Simulation summary

formula, symmetry, case, method, remark, smallest-magnitude principal value of the ¹⁷O hyperfine tensor [MHz], oxygen-17 hyperfine interaction tensor eigenvalue with the middle absolute value [MHz], ¹⁷O principal hyperfine coupling constant (largest in magnitude) [MHz], core contribution to the ¹⁷O Fermi contact term [MHz]
monoclinic HfO2, P21/c, "interstitial N next to interstitial N, charge +1, spin 1/2, about C1 symmetry, nucleus: O with 1 N at 1.38 Å and 3 Hf at 2.12 to 2.52 Å, 1.38 Å from the atom with the most spin", HSE, this charge is never the stable one, 9.27, 12.6, -54.4, 16.2
alpha-quartz SiO2, P3221, "Sc on Si's site, charge +1, spin 1, about C1 symmetry, nucleus: O with 1 Si at 1.60 Å and 1 Sc at 1.90 Å, 2.75 Å from the atom with the most spin", HSE, "a lower, rearranged state exists", -6.96, -7.83, -15.7, 2.31